Computed values

Formula; Symmetry; Functional; Ratio of the second-greatest to the greatest of the three principal plasma energies; Share of sunlight that a flat surface absorbs [%]; Transmittance of daylight through a film 10 nm thick [%]; Plasmonic quality −ε1/ε2 at 633 nm; Reflectance at 633 nm [%]; Contrast of the reflectance between polarisations at 633 nm [points]
PrRe₄Si₂; Cmmm, #65; DFT (r2SCAN); 0.89; 52; 32; 0.00; 41; 10